Calculated properties

crystal, space group, system, functional, remark, formation enthalpy [eV]
ordered WSe0.5Te1.5, "P3m1, trigonal", "neutral V_Te defect (site 3 of 3), 24-atom supercell, referenced to the pure elements", PBE, doubtful: it includes the strain energy of another functional's geometry, 2.11
cubic lanthanum oxide, "Ia-3, cubic", "neutral V_La defect (site 2 of 2), La-rich environment, 40 atoms per supercell", PBEsol, -, 12.92
beta-sodium disulfide, -, "neutral V_Na defect (site 1 of 2), biaxially strained by +1% in the (0001) plane, supercell of 32 atoms, sodium-rich", MACE-MPA-0 (machine-learned potential), -, 2.01
TaMoSe3Te, "P3m1, trigonal", "neutral Te_Se defect (site 3 of 3), 24-atom supercell, referenced to the pure elements", PET-OMat-S (machine-learned potential), doubtful: it includes the strain energy of another functional's geometry, 0.56
ordered Sn0.5Ge0.5O2, "P2/c, monoclinic", "neutral V_Sn defect, 24-atom supercell, referenced to the pure elements", PBEsol, -, 11.22
GeSi2, "C2/m, monoclinic", "neutral V_Si defect (next to 2 Ge and 2 Si), in-plane biaxial strain of -3%, (001) orientation (pseudocubic {311}), 36-atom simulation cell, Ge-rich growth conditions", PET-MAD-S 1.6 (machine-learned potential), -, 2.85
chalcopyrite silver indium selenide, -, "neutral V_In defect, 32-atom supercell, referenced to the pure elements", PET-OMAD-S+D3(BJ) (machine-learned potential), -, 3.15
MgZnSiGeO6, R3, "neutral Ge-on-Mg antisite, 40-atom cell, from the pure elements", PET-OMat-S (machine-learned potential), -, 5.12
Ge3Si3N8, Pm, "neutral Ge vacancy (site 1 of 3), 28-atom cell, from the pure elements", PBE, doubtful: it includes the strain energy of another functional's geometry, 8.29
ordered Ga0.6Al0.4P, "Cm, monoclinic", "neutral Ga_i defect, 30-atom supercell, referenced to the pure elements", PBEsol, doubtful: it includes the strain energy of another functional's geometry, 3.15
quaternary Heusler MnCoNiSn, "F-43m, cubic", "neutral Sn_Co defect, 32-atom supercell, referenced to the pure elements", PET-OMat-S (machine-learned potential), -, 2.57
silicon, "R-3m, rhombohedral", "neutral Cu_i defect, -2% biaxial (111) strain, 32-atom supercell, elemental reference states", SevenNet-0 (machine-learned potential), -, 0.74
ordered Ga0.8Al0.2As, "Cm, monoclinic", "neutral V_As defect (site 2 of 5), 30-atom supercell, referenced to the pure elements", LDA, doubtful: it includes the strain energy of another functional's geometry, 3.93
GaInSb2, P3m1, "neutral In vacancy, 36-atom cell, from the pure elements", PBE, doubtful: it includes the strain energy of another functional's geometry, 0.65
CdBe4SSe4, "Imm2, orthorhombic", "neutral V_Be defect (next to 4 Se), 30-atom supercell, referenced to the pure elements", MACE-MPA-0+D3(BJ) (machine-learned potential), -, 2.66
Mg2ZnO3, P-3m1, "neutral Zn vacancy, under +3% of biaxial strain in the (0001) plane ({111} on the underlying cubic axes), 24-atom cell, from the pure elements", PBE, doubtful: it includes the strain energy of another functional's geometry, 5.03
HfCoNiSi2, "I-4m2, tetragonal", "neutral V_Hf defect, 25-atom supercell, referenced to the pure elements", PBEsol, -, 3.89
Mo2CuAl5, "P4/mmm, tetragonal", "neutral Cu_Mo defect (next to 12 Al), 32-atom supercell, referenced to the pure elements", PW91, doubtful: it includes the strain energy of another functional's geometry, 1.26
ordered GaSe0.5S0.5, "P6_3mc, hexagonal", "neutral Se_Ga defect (next to 1 Ga and 3 Se), -1.5% biaxial (0001) strain, 32-atom supercell, elemental reference states", LDA, doubtful: it includes the strain energy of another functional's geometry, 2.30
Zr6CN5, "P2/m, monoclinic", "neutral V_Zr defect (site 2 of 4), 24-atom supercell, referenced to the pure elements", r2SCAN, doubtful: it includes the strain energy of another functional's geometry, 3.50
B1 titanium carbide, -, "neutral V_C defect, Ti-rich environment, 32 atoms per supercell", LDA, doubtful: it includes the strain energy of another functional's geometry, -0.95
TaWS2Se2, "P3m1, trigonal", "neutral Ta_W defect, 24-atom supercell, referenced to the pure elements", revPBE, doubtful: it includes the strain energy of another functional's geometry, -0.66
Ga2Al2GeO8, "C2/m, monoclinic", "neutral Ge_i defect, 26-atom supercell, referenced to the pure elements", r2SCAN, -, 5.25
ordered inverse spinel zinc orthotitanate, -, "neutral V_Zn defect (6-fold site), 28-atom supercell, referenced to the pure elements", PET-OMat-S (machine-learned potential), -, 4.64
ordered Mg0.75Zn0.25O, "Pm, monoclinic", "neutral Zn_Mg defect (site 2 of 3), 32-atom supercell, referenced to the pure elements", PBE+D3(BJ), doubtful: it includes the strain energy of another functional's geometry, 2.46
ordered Ta0.5Nb0.5C, "P3, trigonal", "neutral V_Ta defect (site 1 of 3), 36-atom supercell, referenced to the pure elements", PET-OMAD-S (machine-learned potential), -, 8.38
TaWCo6, "P4/mmm, tetragonal", "neutral W_Co defect (next to 8 Co and 4 W), -3.6% biaxial (001) strain, 32-atom supercell, elemental reference states", PBEsol, -, 2.11
Nb4CP3, "P3m1, trigonal", "neutral V_Nb defect (site 7 of 8), 48-atom supercell, referenced to the pure elements", LDA, -, 1.83
Ti3Se2O4, C2, "neutral O interstitial, 27-atom cell, from the pure elements", PBE, -, -2.70
ordered TaSe1.5S0.5, "P3m1, trigonal", "neutral V_S defect, 24-atom supercell, referenced to the pure elements", LDA, doubtful: it includes the strain energy of another functional's geometry, 3.69
GeSiO4, Cmmm, "neutral Ge-on-Si antisite, under -1.5% of biaxial strain in the (001) plane ({001} on the underlying tetragonal axes), 24-atom cell, from the pure elements", PBEsol+D3(BJ), doubtful: it includes the strain energy of another functional's geometry, 3.67
GeSi2N4, "Pm, monoclinic", "neutral V_N defect (site 8 of 8), 28-atom supercell, referenced to the pure elements", PBEsol, -, 4.47